First-principles data

Crystal & Case & Functional & Remark & 0/-1 ionization level above the VBM of bixbyite In2O3 [eV] \\
\hline
amorphous Al2O3/bixbyite In2O3(001) heterostructure containing a near-interface Cu_In center with extra H & depth into In2O3 (bixbyite) from interface 1: 3.7 Å & HISS & one site in one model; one charge is only metastable; the same calculation in HSE06 missed its lab check & 3.95 \\